Within rev-vdW-DF2, ScBN₂ [P6̄m2] (in the unit cell of AlBN₂) is found to have a density of states N(E) averaged over approximately E_F ± 0.2 eV of 0.289 states/eV per atom and a Fermi velocity averaged over the Fermi surface of 2.922 10⁵ m/s.

Within DFT-r2SCAN, Re₃Mn₃Sn₂ [Pm] is found to have a density of states N(E) averaged over approximately E_F ± 0.2 eV of 0.632 states/eV per atom, a spin polarization near the Fermi level of -13.95 % and a max. atomic spin moment m_s of 3.140 μB.

Within DFT-PBEsol, Co₂NBr [P3m1] (remark: doubtful) is found to have a density of states N(E) averaged over approximately E_F ± 0.2 eV of 0.994 states/eV per atom, a Fermi velocity averaged over the Fermi surface of 1.746 10⁵ m/s, a spin polarization near the Fermi level of -13.48 % and a max. atomic spin moment m_s of 1.492 μB.

LaMgGa [P6̄m2] was studied in DFT-PBE, where its density of states N(E) averaged over approximately E_F ± 0.2 eV equals 0.963 states/eV per atom and its Fermi velocity averaged over the Fermi surface equals 2.893 10⁵ m/s.

bcc indium metal was studied in DFT-PBEsol (remark: doubtful: the k-mesh, or the interpolation on it, may be too coarse), where its density of states N(E) averaged over approximately E_F ± 0.2 eV equals 0.474 states/eV per atom and its Fermi velocity averaged over the Fermi surface equals 14.33 10⁵ m/s.

SnSTe [R3m] (in the unit cell of WSTe) was studied in PBE+D3(BJ), where its density of states N(E) averaged over approximately E_F ± 0.2 eV equals 0.541 states/eV per atom and its Fermi velocity averaged over the Fermi surface equals 8.351 10⁵ m/s.

Within DFT (LDA), corundum V2O3 [R-3c] (+0.75% biaxial strain in the (0001) plane) (remark: doubtful) is found to have a density of states N(E) averaged over approximately E_F ± 0.2 eV of 0.480 states/eV per atom and a spin polarization near the Fermi level of 12.74 %.

Within DFT (LDA), ScHf₂Nb [Pmm2] (-3% (001) biaxial strain, out-of-plane dimension fixed) is found to have a density of states N(E) averaged over approximately E_F ± 0.2 eV of 1.028 states/eV per atom and a Fermi velocity averaged over the Fermi surface of 2.846 10⁵ m/s.

ordered Zr₀.₈Hf₀.₂N [R3̄m] was studied in DFT-r2SCAN, where its density of states N(E) averaged over approximately E_F ± 0.2 eV equals 0.315 states/eV per atom.

VWTaC₃ [P3m1] was studied in MS2, where its density of states N(E) averaged over approximately E_F ± 0.2 eV equals 0.465 states/eV per atom.

NbPI [P-6m2] was studied in DFT-PBE, where its density of states N(E) averaged over approximately E_F ± 0.2 eV equals 0.953 states/eV per atom.

MgCu3O4 [P-43m] (at 12 GPa) was studied in vdW-DF-cx, where its density of states N(E) averaged over approximately E_F ± 0.2 eV equals 1.043 states/eV per atom and its max. atomic spin moment m_s equals 0.000 μB.

SnSi4Ge5 [R3m] (-1.6% uniaxial strain along [0001]) was studied in DFT-PBE, where its density of states N(E) averaged over approximately E_F ± 0.2 eV equals 0.055 states/eV per atom.

Within DFT (LDA), indium monoarsenide [P4/mmm] is found to have a density of states N(E) averaged over approximately E_F ± 0.2 eV of 0.515 states/eV per atom and a Fermi velocity averaged over the Fermi surface of 10.94 10⁵ m/s.

LaY₂ [P6̄m2] (uniaxially strained by -1.2% along [112̄0]) was studied in DFT-PBEsol, where its density of states N(E) averaged over approximately E_F ± 0.2 eV equals 1.820 states/eV per atom, its energy difference ΔE with respect to the unstrained lattice equals 0.814 meV/atom and its uniaxial stress (+ tensile, − compressive) equals -0.606 GPa.

Within DFT-PBE, Ti₂Rh₃Co₃ [P4̄m2] (+1.5% (001) biaxial strain) is found to have a density of states N(E) averaged over approximately E_F ± 0.2 eV of 1.229 states/eV per atom, a spin polarization near the Fermi level of -23.43 %, a max. atomic spin moment m_s of 0.959 μB, an energy difference ΔE with respect to the unstrained lattice of 4.184 meV/atom and a mean in-plane stress σ_∥ (positive = tensile) of 3.528 GPa.

Within AM05, Sr2NbTiO6 [P4/mmm] is found to have a density of states N(E) averaged over approximately E_F ± 0.2 eV of 0.188 states/eV per atom.

Within DFT-r2SCAN, PdCoOSe [R3m] is found to have a density of states N(E) averaged over approximately E_F ± 0.2 eV of 0.448 states/eV per atom and a Fermi velocity averaged over the Fermi surface of 2.735 10⁵ m/s.

LiMg2Ag [Fm-3m] was studied in r2SCAN+D4, where its density of states N(E) averaged over approximately E_F ± 0.2 eV equals 0.317 states/eV per atom and its Fermi velocity averaged over the Fermi surface equals 11.04 10⁵ m/s.

MgSnH₃ [Cmcm] (under an applied pressure of 4 GPa) was studied in DFT-PBEsol, where its density of states N(E) averaged over approximately E_F ± 0.2 eV equals 0.167 states/eV per atom.

Fe₃NiB₄ [Imm2] (+2.4% (010) biaxial strain) was studied in DFT-PBEsol, where its density of states N(E) averaged over approximately E_F ± 0.2 eV equals 0.553 states/eV per atom, its spin polarization near the Fermi level equals -53.79 %, its max. atomic spin moment m_s equals 1.449 μB, its energy difference ΔE with respect to the unstrained lattice equals 12.64 meV/atom and its mean in-plane stress σ_∥ (positive = tensile) equals 10.54 GPa.

B₄NAs₃ [R3m] was studied in DFT-PBEsol, where its density of states N(E) averaged over approximately E_F ± 0.2 eV equals 0.032 states/eV per atom.

IrCu₅ [R3̄m] (under an applied pressure of 3 GPa) was studied in DFT-PBEsol, where its density of states N(E) averaged over approximately E_F ± 0.2 eV equals 0.622 states/eV per atom.

PbBi₂SnO₆ [P4/mmm] was studied in DFT-PBE, where its density of states N(E) averaged over approximately E_F ± 0.2 eV equals 0.161 states/eV per atom.